DFT results

compound; space group; theory; lowest Γ-point phonon frequency excluding acoustic modes (imaginary reported as negative) [1/cm]
HfO2; No. 29; r2SCAN meta-GGA; 122.0